Computed values

MgCaOS (Pca21, orthorhombic) was studied in r2SCAN, where its average Ca Bader charge equals 1.54 e, its average Mg Bader charge equals 1.72 e, its average O Bader charge equals -1.69 e and its average S Bader charge equals -1.56 e.

Within r2SCAN, PtRuSc2 (P4/mmm, tetragonal) is found to have an average Sc Bader charge of 1.59 e, an average Ru Bader charge of -1.35 e and an average Pt Bader charge of -1.82 e.